Calculated properties

Task: estimate the r2SCAN result for Pt₆Pd₅V in Immm, #71.
Answer: formation energy per atom -0.2 eV per atom

Q: What does HSE06 give for C16H28Cl2N4PdS2 in P-1?
A: The calculated band gap is 4.2 eV.